DFT results

HSE06 gives a Ga vacancy near the SiO₂ interface on both polar faces of GaN (3.9 Å into the GaN from interface 2, the N face, (000-1), of GaN against SiO2, at a site bonded to 4 N) (remark: one site in one model; a metastable level; the defect moves or rebonds away from this site; not converged with the cell's size; this method missed its lab check) a transition level above valence band of GaN (+2/+1) of 1.47 eV, a transition level below conduction band of GaN (+2/+1) of 1.74 eV, a transition level above valence band of amorphous SiO2 (+2/+1) of 2.54 eV and a transition level below conduction band of amorphous SiO2 (+2/+1) of 4.93 eV.
HISS predicts that an N vacancy near the interface of Si3N4 on GaN(1-100) (1.6 Å into the GaN from interface 2, at a site bonded to 4 Ga) (remark: one site in one model; one charge is only metastable; the same calculation in HSE06 missed its lab check) has a transition level above valence band of GaN (-1/-2) of 4.64 eV.
TASK predicts that oxygen vacancy (V_O) in the vicinity of the Al₂O₃/GaN(0001) interface (4.8 Å into the amorphous Al2O3 from interface 1, the Ga face, (0001), of GaN against Al2O3) (remark: one site in one model; includes a wider rearrangement of the stack; the defect moves or rebonds away from this site; a lower structure may be missing; the same calculation in HSE06 missed its lab check) has a transition level above valence band of GaN (+2/0) of 2.54 eV.